Cs₂RhF₄Cl₂ (100) surface (space group I4/mmm, no. 139), film thickness 3.5 Å by HSE03 -> highest spin magnetic moment among all atomic sites 0.702 μ_B
Ti₃Co₂Au₃ (101̄0) surface (space group P6̄2m, no. 189), film thickness 17.6 Å by DFT-LDA -> E_vac − E_F 4.3 eV
1T-NbS₂, Mg_Nb defect, 11.1% Mg doping by r2SCAN+D3(BJ)-ATM -> mean density of states in a window of roughly ±0.4 eV centred on E_F 0.422 states/eV per atom
SnGe₃Si₉C (space group Cm, no. 8) by HSE06 hybrid DFT -> volume per atom 20 A^3/atom
MoRu₂ (110) surface (space group C2/m, no. 12), film thickness 5.2 Å by DFT (PBEsol) -> E_vac − E_F 4.4 eV
Ba₂MgSn₆ (112̄0) surface (space group P3̄m1, no. 164), film thickness 10.4 Å by vdW-DF (remark: doubtful: it includes the strain energy of another functional's geometry) -> E_surf 0.5 J m-2
Ba₂SrCa (112̄0) surface (space group R3m, no. 160), film thickness 4.2 Å by rev-vdW-DF2 (remark: doubtful: the cells may differ in a second way, such as a distortion that only some of them made, so their differences needn't come from the stated change) -> mean density of states in a window of roughly ±0.2 eV centred on E_F 1.619 states/eV per atom
Hf₄C₂AsSe (space group P6̄m2, no. 187) by DFT (PBEsol) -> softest optical mode frequency at q = 0 (negative if unstable) 77.58 cm^-1